DFT results

Formula & Symmetry & System & Functional & Remark & Result \\
\hline
LiSc2O3 & Cmcm & - & r2SCANh & - & formation energy from the elements -3.2 eV per atom \\
CuPtS2 & P2/m & - & PET-MAD, harmonic, on a structure that the potential relaxed and DFT didn't & - & lowest Γ-point optical phonon frequency from a machine-learned potential (negative if imaginary) -51 1/cm; maximum phonon frequency at Γ from a machine-learned interatomic potential (no NAC) 432 1/cm; MLIP-predicted frequency of the softest cell-doubling mode (negative for an unstable mode) -53 1/cm; MLIP minimum phonon frequency ω_min (negative if imaginary, otherwise 0) -53 1/cm; upper limit of the phonon spectrum predicted by an ML potential 432 1/cm \\
Rb3Cr2Se4 & C2/c & - & HSE06 & - & theoretical energy gap 0.8 eV \\
(NO2)Cu2F5 & C2/c & - & r2SCAN+rVV10 & - & mean atomic volume 11 Å³ per atom \\
CrVO4-type VPO4 & Cmcm & double counting: following, bands: pbesol, kelvin: 600 & PBEsol+DMFT at 600 K, paramagnetic & - & theoretical energy gap of the paramagnetic state from dynamical mean-field theory 1.8 eV; maximum single-axis long-lived local moment of the paramagnetic phase from DMFT 1.98 Bohr magnetons; maximum root-mean-square z component of the instantaneous local moment in DMFT 2.16 Bohr magnetons \\
MnCoP2 & Pmc2_1 & - & r2SCAN & - & theoretical energy gap 0.0 eV \\
Sb2N2S3F12 & C2 & - & r2SCAN & - & mean atomic volume 16 Å³ per atom \\
Bi2NiO5 & P21/c & - & r2SCAN+U+rVV10 & the magnetic order is undecided & magnetic moment per atom 0.2 μ_B/atom \\